Computed values

compound & symmetry & system & observed & functional & workfunction [eV] \\
\hline
cubic calcium hexaboride (110) surface & Pm-3m & slab thickness = 14.7 Å & CaB6 (Pm-3m): work function 2.9 eV (effective Richardson value, thermionic emission) & DFT-r2SCAN & 5.16 \\